PBEsol on r2SCAN geometries gives interstitial Ti (Tiᵢ) diffusion in divanadium nitride (P3̄1m, trigonal) (remark: not checked against measurements) an energy of the true interstitial above the lowest form, where it takes a host atom's site of 0.75 eV.
r2SCAN predicts that an O atom (bonded to 1 In, 1 Ga and 2 Zn; 3.55 Å from the defect) at an O vacancy (charge 0; the missing O was bonded to 1 In and 3 Zn; nearest metals In at 1.4 Å, Zn at 1.9 Å, Zn at 2.0 Å, Zn at 2.2 Å and Zn at 3.2 Å) in a-In–Ga–Zn–O with cation ratio In:Ga:Zn = 2:1:3 (remark: not checked against measurements; a learned potential made the glass; with the core hole its sign may differ) has an initial-state O 1s binding-energy shift (relative to its element's mean in the defect-free film) of -0.70 eV and an initial-state O 1s binding-energy shift (relative to the same atom without the defect) of -0.02 eV.
HSE06 on r2SCAN geometries predicts that an O atom (bonded to 2 In and 2 Zn; 3.20 Å from the defect) at interstitial H (charge -1; as a hydroxyl; nearest metals Zn at 2.5 Å, Zn at 2.6 Å, Zn at 2.7 Å, In at 2.9 Å and Zn at 3.2 Å) in amorphous In-Zn oxide (In:Zn = 1:1) (remark: such values missed their lab check; a learned potential made the glass; it may ionize in a larger cell; metals trap two of the electrons, and in HSE06 such forms are almost never as stable as charge +1) has a quadrupole coupling C_Q of ¹⁷O of 2.61 MHz.
r2SCAN-D4//ωB97X-D3(BJ) gives the reactant complex of the gas-phase abstraction Ru(CH3)Cp(CO)2 + Cl → Ru(CH2)Cp(CO)2 + HCl (doublet state) (remark: not checked against measurements) an enthalpy at 298 K relative to the separated reactants of -97.3 kJ/mol.
HISS + transition-state theory with a kT/h prefactor gives a near-interface Ga dangling bond with three As back-bonds at HfO₂/GaAs(110) (1.0 Å into the GaAs from interface 1, the upper (110) face of GaAs against HfO2, total charge 0, reaction: Ga• + H2O → Ga-OH + H) (remark: one path at one site in one model; the released atom ends up bonded, not free; may include a change elsewhere in the stack; not checked against measurements) a log10 of the zero-point-corrected reverse rate per second (at 125 °C) of -2.5 and a log10 of the zero-point-corrected reverse rate per second (at 400 °C) of 4.0.
r2SCAN+rVV10 predicts that the polar Pca2₁ phase of Hf₀.₅Zr₀.₅O₂ with 6.25 cat.% K and compensating vacancies on 4.69% of O sites (cell and ions relaxed to zero stress, single Hf₁₅Zr₁₅K₂O₆₁ SQS cell) (remark: a more distorted form of the stress-free polar phase is lower) has a volume per cation site of 33.89 Å³ and a mean polar displacement of the anions from their fluorite sites of 0.302 Å.
rev-vdW-DF2 gives the transition state for inward diffusion of S at TiSi(210) with mixed Si/Ti termination (axes b < c < a, 1.0 S atoms/nm², between its most stable site on the surface and that up to 2.15 Å deep) (remark: the saddle leads to a state with a displaced host atom) a largest displacement of a host atom of 1.30 Å and a strain energy of the host lattice of 2.67 eV.
optB88-vdW//rev-vdW-DF2 gives *Al(CH₃)₃ → *Al(CH₃)₂ + *CH₃ on Mo(321) (CH₃ precoverage 7.2 nm⁻²) (A = 1.11 nm²) (remark: the same calculation in rev-vdW-DF2 missed its lab check on clean surfaces' barriers; the saddle has no imaginary mode on a rigid slab; the layer rearranges into a higher form than its reference, and a lower one may exist; the search may have missed a lower arrangement of the layer; it binds differently on the clean surface; the clean surface's value is doubtful) an energy of the transition state less that on the clean surface, both relative to the gas of 2.58 eV.
HSE06//r2SCAN+rVV10 predicts that InP (110) surface, bare before adsorption, with 10.9 × 10¹⁴ Cl atoms/cm² adsorbed (cell area 1.47 nm²) (remark: a rebuilt layer, which a real surface needn't reach; r2SCAN+rVV10 missed its lab check on level shifts) has a highest occupied level of the slab's upper half (relative to vacuum) of -7.30 eV and a lowest unoccupied level of the slab's upper half (relative to vacuum) of -5.20 eV.
harmonic transition-state theory on r2SCAN+rVV10//rev-vdW-DF2 predicts that the reaction NiCp(NO)* → Ni(NO)* + (Cp)* on Al-terminated Ni2Al3(10-11) (remark: the same calculation in rev-vdW-DF2 missed its lab check on barriers; a ligand is bound by another atom than usual; it probably has a faster way to split; no saddle, and the path may rise further) has a log10 of the backward rate constant in s⁻¹ (300 °C, per site at unit coverages) of 6.2.
PBEsol on HSE06 geometries gives the Tc_Ti defect in rutile (titania) (charge -2, spin 3/2, about Cs symmetry, nucleus: O with 2 Ti at 1.86 to 1.95 Å and 1 Tc at 2.06 Å, 2.06 Å from the atom with the most spin, mean of 2 alike) (remark: this charge is never the stable one) an isotropic ¹⁷O hyperfine coupling a of -0.88 MHz, an axial ¹⁷O hyperfine coupling b (A∥ = a + 2b) of -1.73 MHz, a quadrupole coupling eQVzz/h of ¹⁷O of -2.53 MHz and a net spin on the atom (in its Voronoi cell) of 0.043 electrons.
ωB97M-V//ωB97X-D3(BJ) predicts that the gas-phase dissociative ionization e⁻ + AsH(NEtMe)2 → As(NEtMe)2 + H⁺ + 2 e⁻ (remark: not checked against measurements) has a thermochemical threshold energy at 0 K of 16.32 eV.